Calculated properties

Within r²SCAN, w-AlN:B with B at 4.17% of cation sites ((0001)-oriented film at -2% biaxial strain, single Al46B2N48 special quasirandom structure, monodomain) (remark: not checked against measurements) is found to have a piezoelectric coefficient e33 of 1.05 C/m², a piezoelectric coefficient e31 of -0.67 C/m², a piezoelectric coefficient e15 of -0.41 C/m² and an e31,f of -0.93 C/m².